Computed values

Task: estimate the r²SCAN result for cubic BaNbO₃ (1 0 0).
Answer: surface formation energy 1.27 J/m2

Task: estimate the r²SCAN result for Hf₂CuGe₄ (1 1 1) (Cmcm, orthorhombic).
Answer: surface formation energy 1.52 J/m2

Task: estimate the r²SCAN result for Zr₄Al₂S (0 0 1) (I-42d, tetragonal).
Answer: surface formation energy 1.54 J/m2

Task: estimate the r²SCAN result for the (101) surface of Ba5Te3I3 (C2/m).
Answer: surface formation energy 0.22 J/m2

Task: estimate the r²SCAN+rVV10 result for quaternary Heusler TiFeCoAl (3 1 1) (without spin polarization) (remark: may be polar).
Answer: surface formation energy 3.69 J/m2

Task: estimate the r²SCAN result for Hf₂Cd (0 0 1) (I4/mmm, tetragonal).
Answer: surface formation energy 1.48 J/m2

Q: What does r²SCAN give for the (2-1-16) surface of Ta6C3N (R3)?
A: The surface formation energy is 2.96 J/m2.

Task: estimate the r²SCAN result for HfTiN (0 2 1) (Cmmm, orthorhombic).
Answer: surface formation energy 2.28 J/m2

Task: estimate the r²SCAN+U result for Bi₂₅FeO₄₀ (1 1 1) (P23, cubic).
Answer: surface formation energy 0.55 J/m2

Q: What does r²SCAN give for Tm₃Au₃Sb₄ (1 1 1) (I-43d, cubic) (remark: may be polar)?
A: The surface formation energy is 0.97 J/m2.

Q: What does r²SCAN+rVV10 give for chalcopyrite CdGeAs₂ (1 1 6) (I-42d, tetragonal)?
A: The surface formation energy is 0.75 J/m2.

Task: estimate the r²SCAN result for Zr₃P (3 1 0) (P4₂/n, tetragonal).
Answer: surface formation energy 1.88 J/m2